Computed values

r2SCAN+rVV10 gives C2H4N4S in P21/c, No. 14 an elastic constant (C44) of 9.6 GPa, an elastic constant (C55) of 1.8 GPa, an elastic constant (C66) of 13.1 GPa, an elastic constant (C15) of -0.3 GPa, an elastic constant (C25) of -2.2 GPa and an elastic constant (C35) of -1.2 GPa.